{"compound": "La3CoInS7", "space_group": "P63", "method": "DFT-r2SCAN", "pressure coefficient of the band gap dE_g/dP [meV/GPa]": -53.2, "calculated bandgap volume deformation potential α_V [eV]": 2.91, "calculated rate of change of the minimum vertical gap with the natural logarithm of volume [eV]": 2.91, "volume dependence of the magnetic moment, ∂ln m/∂ln V": -0.02, "bulk modulus [GPa]": 54.8}